| formula | space group | system | functional | remark | result |
|---|---|---|---|---|---|
| C | Fd-3m | O on C's site next to a vacancy of C, charge +1, spin 1/2, about Cs symmetry, nucleus: C with 4 C at 1.53 to 1.55 Å, 2.42 Å from the atom with the most spin, mean of 2 alike, the lower in isotropic coupling's size of 2 such | HSE06 | may be spin-contaminated | A_iso(¹³C) 29.5 MHz; axial component b of the carbon-13 hyperfine tensor (A∥ = a + 2b) 4.61 MHz; local spin population from Voronoi analysis 0.035 electrons; s-projected spin magnetization within the atom's PAW sphere 0.005 electrons; p-projected spin magnetization within the atom's PAW sphere 0.023 electrons |
| step BH3* → BH2* + H* on hfac-precovered Ir(211) (1.6 hfac/nm²) | - | 1.82 nm² cell, hfac: hexafluoroacetylacetonate | rev-vdW-DF2 | this method missed its lab check on clean surfaces' barriers; an adsorbed state may be short-lived; no saddle, as the path falls straight to the products; a reactant or product has no intact minimum; further bonds break past the saddle | E_max(proposed path) − E(separately adsorbed products) 0.13 eV |
| silicon | Fd-3m | Ge on Si's site at the Frank partial of vacancy type, Burgers vector 1/3⟨111⟩, line along ⟨110⟩, fault plane (111), core structure: 5/7 ring, with every atom fourfold, one defect per 15.4 Å of line | r2SCAN | this method missed its lab check | binding energy to the dislocation in charge state 0 (positive = attractive) 0.13 eV |
| indium gallium oxide (amorphous, 2 In per 1 Ga) | - | O atom (neighbours Ga at 1.92 Å (which has 5 O), In at 2.04 Å (5 O), In at 2.13 Å (5 O)), quenched structure 3, no defects, broadening of 1 eV, energy axis shifted so the ZnO peak matches experiment | r2SCAN with a full core hole | such values missed their lab check; a learned potential made the glass | location of the 5th of 5 maxima in the O K-edge absorption cross-section 544.9 eV |